DFT results

[PET-OMat-S (machine-learned potential)] BaCuCoF6 (C2), (100) surface, 8.4 Å film: specific surface energy = 0.36 J/m^2
[r2SCAN+D3(BJ)-ATM] In2AsSb (P4/nmm), S substituting for As, 1 in 8: D(E) averaged from about 0.4 eV below to about 0.4 eV above E_F = 0.352 states/eV per atom
[r2SCAN+rVV10] Y8Ge5Te (No. 82), Ni incorporated on the Ge sublattice (site 1 of 2), substitution level 1/10: D(E) averaged from about 0.4 eV below to about 0.4 eV above E_F = 0.563 states/eV per atom
[HISS] TiCu3 (No. 194), Zn incorporated on the Cu sublattice, substitution level 1/18: D(E) averaged from about 0.4 eV below to about 0.4 eV above E_F = 0.561 states/eV per atom